First-principles data

Within rev-vdW-DF2, the hydrogen atom adsorbed on the Co/Si termination of CoSi(100) (most favorable site of the most weakly adsorbed atom at a surface coverage of 10.3 H atoms per nm² (8 per supercell), the rest left on the surface) (remark: metastable, as a structure with two adatoms bonded lies lower) is found to have a H local vibrational mode (LVM) frequency, lowest of three, host frozen of 299 cm-1, a middle of the three vibrational frequencies of H (host atoms fixed) of 527 cm-1 and a largest of the three hydrogen vibration frequencies in the rigid-lattice approximation of 1958 cm-1.
the transition state for H penetration into the Pd(100) surface (1.6 × 10¹⁴ H atoms/cm², between the preferred subsurface site in the top 2.15 Å and the preferred site 2.15–4.3 Å deep) was studied in rev-vdW-DF2, where its lower of the two H vibrational frequencies perpendicular to the path (host atoms fixed) equals 1273 cm-1 and its H vibrational frequency (higher of two transverse modes, frozen lattice) equals 1347 cm-1.
atomic hydrogen incorporated interstitially just below the Al-terminated (110) facet of Al3Ta (H coverage of 1.4 atoms/nm², most favorable site 2.15 to 4.3 Å beneath the surface) was studied in rev-vdW-DF2, where its H local vibrational mode (LVM) frequency, lowest of three, host frozen equals 509 cm-1, its middle of the three vibrational frequencies of H (host atoms fixed) equals 673 cm-1 and its largest of the three hydrogen vibration frequencies in the rigid-lattice approximation equals 1647 cm-1.
subsurface interstitial H under the Ni/Si-terminated NiSi(111) surface (axes b < a < c, 1.3 H atoms/nm², most stable site up to 2.15 Å deep) was studied in rev-vdW-DF2, where its H local vibrational mode (LVM) frequency, lowest of three, host frozen equals 704 cm-1, its middle of the three vibrational frequencies of H (host atoms fixed) equals 827 cm-1 and its largest of the three hydrogen vibration frequencies in the rigid-lattice approximation equals 1466 cm-1.
the TS for H penetration into the Al/Sc-terminated Al3Sc(111) surface (θ_H = 1.1 atoms/nm², between the lowest surface minimum and the lowest subsurface minimum at depth ≤ 2.15 Å) was studied in rev-vdW-DF2, where its lower of the two H vibrational frequencies perpendicular to the path (host atoms fixed) equals 846 cm-1 and its H vibrational frequency (higher of two transverse modes, frozen lattice) equals 1230 cm-1.
the transition state for diffusion of H into the Si-terminated tetragonal WSi2(112) surface (θ_H = 1.2 atoms/nm², between the lowest surface minimum and the lowest subsurface minimum at depth ≤ 2.15 Å) was studied in rev-vdW-DF2, where its lower of the two H vibrational frequencies perpendicular to the path (host atoms fixed) equals 374 cm-1 and its H vibrational frequency (higher of two transverse modes, frozen lattice) equals 1990 cm-1.
Within rev-vdW-DF2, an adsorbed H atom on CoSi2(111) with Si termination (2.0 H atoms per nm², energetically preferred site) is found to have a H local vibrational mode (LVM) frequency, lowest of three, host frozen of 480 cm-1, a middle of the three vibrational frequencies of H (host atoms fixed) of 888 cm-1 and a largest of the three hydrogen vibration frequencies in the rigid-lattice approximation of 1493 cm-1.
Within rev-vdW-DF2, subsurface interstitial H under the stepped Mo(321) surface (the most weakly bound atom of an adsorbed layer of 14.4 H atoms/nm² (8 per cell), with the others left on the surface, most stable site 2.15 to 4.3 Å deep) is found to have a H local vibrational mode (LVM) frequency, lowest of three, host frozen of 1011 cm-1, a middle of the three vibrational frequencies of H (host atoms fixed) of 1437 cm-1 and a largest of the three hydrogen vibration frequencies in the rigid-lattice approximation of 1505 cm-1.